Simulation summary

## Nb$_{3}$HfO$_{8}$ in R$\bar{3}$m, +1% isotropic strain within the (0001) plane
PBEsol results
mean atomic volume: 10.3 Å³/atom